DFT results

3C-SiC (F-43m) with V on 3.12% of the C sites (1.5×10²¹ cm⁻³), periodic array of neutral dopants, at the undoped r2SCAN lattice, site symmetry 3m, no spin-orbit coupling / HSE06 on r²SCAN geometries (remark: not checked against measurements; the valence band edge is ill-defined) / theoretical mean energy of the lowest minority-spin V d level in the gap (above the valence band edge): 0.71 eV / theoretical bottom of the lowest minority-spin V d level in the gap (above the valence band edge): 0.71 eV / theoretical top of the lowest minority-spin V d level in the gap (above the valence band edge): 0.710 eV / filling of the lowest minority-spin V d level in the gap: 100 % / share on V of the lowest minority-spin V d level in the gap: 40 %